Simulation summary

harmonic transition-state theory on r²SCAN+rVV10//rev-vdW-DF2 predicts that the SiCl2SiCl3–Cl bond-breaking step Si2Cl6* → SiCl2SiCl3* + Cl* on Si-terminated CoSi2(111) with 3.4 acac nm⁻² preadsorbed (1.49 nm² cell, acac: acetylacetonate) (remark: the same calculation in rev-vdW-DF2 missed its lab check on clean surfaces' barriers; the surface itself rearranges; the layer rearranges into a lower form than its reference; the layer has a lower arrangement that the search missed; counts from the reactant's rearranged layer; the top may be too high, as its layer is in a higher form than the reactant's; the barrier may be too low, as DFT didn't follow the whole path; may be too fast, as any rise to the separated fragments isn't counted) has a log10(kf/s⁻¹) at 200 °C of -8.1, a log10(kf/s⁻¹) at 300 °C of -4.5 and a log10(kf/s⁻¹) at 400 °C of -1.9.
r²SCAN+rVV10 predicts that the reaction Si-H* + WF6 → Si-WF5* + HF (ligand exchange on a hydrogen-ended surface) on 4H-SiC(0001) with 1 ML H (one per top Si) (periodic cell with a 0.98 nm² cross section) (remark: not checked against measurements; a lower path may exist; on the hexagonally stacked one of this polytype's two terraces) has a barrier height ΔE‡ referenced to the adsorbed reactant state of 3.03 eV, an energy of the transition state with respect to the infinitely separated reactants of 2.81 eV, a reverse activation energy relative to the adsorbed products of 0.50 eV and a largest energy rise from any state to any later state along the reaction coordinate, including product desorption of 3.03 eV.